Ni$_{3}$Sn$_{2}$Sb$_{2}$ (110) surface in C2/m, No. 12, 11.4-Å-thick slab by DFT (PBEsol) => average DOS within approximately ±0.2 eV of the Fermi level 0.479 states/eV per atom
RhPt (10$\bar{1}$0) surface in R$\bar{3}$m, No. 166, 5.5-Å-thick slab by DFT (PBE) => average DOS within approximately ±0.2 eV of the Fermi level 1.975 states/eV per atom
CaF2-type nickel disilicide by rev-vdW-DF2 => average DOS within approximately ±0.2 eV of the Fermi level 0.286 states/eV per atom, average electron speed at the Fermi level 6.856 10⁵ m/s
ordered Zr$_{0.5}$Ti$_{0.5}$Si (010) surface in P2$_{1}$/m, No. 11, 5.6-Å-thick slab by rVV10 => average DOS within approximately ±0.2 eV of the Fermi level 0.537 states/eV per atom